Calculated properties

monoclinic HfClF₃ [C2/m] was studied in HSE, where its calculated E_gap equals 5.8 eV.
Within r²SCAN, hexagonal Nd-Mg-Pt compound NdMgPt [P-62m] (remark: 4f moments left out) is found to have a total magnetic moment per atom of 0.0 μB per atom.
cubic NiRa₂TeO₆ [Fm-3m] was studied in r²SCAN, where its total magnetic moment per atom equals 0.0 μB per atom.
Within r²SCAN, tetragonal V₂ThSi₂C [P4/mmm] is found to have a formation energy of -0.7 eV atom⁻¹.
Within the RPA on the volume (on PBEsol's orbitals), Mg2Cd2SeS3 [P-4m2] is found to have a RPA atomic volume of 24.44 Å^3/atom.
Within r²SCAN, elpasolite YKCs₂F₆ is found to have a compression modulus of 34 GPa.
rhombohedral scandium aluminum oxide Sc₃AlO₆ [R3] was studied in r2SCANh, where its calculated E_gap equals 5.9 eV.
rhombohedral La-Pd-Cu compound La₂Pd₃Cu₁₄ [R-3m] was studied in r²SCAN, where its formation energy equals -0.2 eV atom⁻¹.
Experiment gives La0.5Sr1.5CoO4 (alloy, K2NiF4 type, I4/mmm) a saturation moment per atom of 0.071 μB (0 K). Within r2SCAN+U, orthorhombic strontium lanthanum cobalt oxide Sr₃LaCo₂O₈ [Amm2] is found to have a largest atomic magnetic moment of 2.84 μB, a magnetic polarization J of 0.00 T and a lowest energy among non-FM spin configurations, referenced to FM of -2 meV per magnetic atom.
tetragonal Nb₂TaSr₂CsO₈S₂ [P4/mmm] was studied in GGA-PBE, where its cell volume per atom equals 17 Å^3/atom.
tetragonal CaGe₂F₆ [P4₂/m] was studied in GGA-PBE, where its cell volume per atom equals 26 Å^3/atom.
rhombohedral ordered MgHf₀.₅Ti₀.₅O₃ [R3] was studied in GGA-PBE, where its formation energy equals -3.0 eV atom⁻¹.
Within rev-vdW-DF2, LiGe2ICl4 [C2] is found to have a total magnetic moment per atom of 0.0 μB per atom.
rhombohedral barium erbium oxide Ba₃Er₂O₆ [R-3c] (compare: mixture) was studied in RPBE (remark: 4f levels left out), where its V_0 (RPBE) equals 18.72 Å^3/atom and its E_form (GGA-RPBE) equals -2.842 eV atom⁻¹.
Within r²SCAN, trigonal Rb-Na-Au compound Rb₂NaAu₇ [P3m1] is found to have a cell volume per atom of 26 Å^3/atom.
rhombohedral copper zinc sulfide Cu₃ZnS₈ [R-3] was studied in r2SCAN+rVV10, where its cell volume per atom equals 16 Å^3/atom.